Simulation summary

| Formula | Symmetry | Case | Theory | Remark | Mean Fermi velocity [10⁵ m/s] |
|---|---|---|---|---|---|
| ZrPt | Pm-3m | - | PBE | doubtful | 5.539 |
| PbMg | Pmma, No. 51 | - | PBEsol | - | 11.40 |
| SnCuAg2 | P3m1, No. 156 | - | PBEsol | doubtful | 9.273 |
| Bi2GaTl | P4/mmm, No. 123 | - | PBEsol | doubtful | 6.406 |
| AlZn | Fd-3m, No. 227 | - | WC | - | 13.49 |
| CuAgNi | P3m1, No. 156 | - | RPBE | doubtful | 4.661 |
| NbN | Fm-3m, No. 225 | - | PBEsol | - | 8.768 |
| Zn2CdNi | P4/mmm, No. 123 | - | revTPSS | doubtful | 6.728 |
| delta-TaN | Fm-3m, No. 225 | - | PBE+SOC | doubtful | 9.417 |
| Au2Ba | P6/mmm, No. 191 | - | SCAN | - | 7.590 |
| L12 Pt3Cu | Pm-3m, No. 221 | - | PBEsol | doubtful | 4.034 |
| Pb3Sn | Fm-3m, No. 225 | on the lattice of ZnPb3 | PBEsol | doubtful | 10.63 |
| Au2PtAg | P-6m2, No. 187 | - | r2SCAN | doubtful | 9.647 |
| ZnCu2Ni | P4/mmm, No. 123 | - | PBEsol | doubtful | 6.341 |
| Ga2CoRu | Fm-3m, No. 225 | - | WC | - | 5.505 |
| RhMo | R-3m, No. 166 | - | PBEsol | doubtful | 6.062 |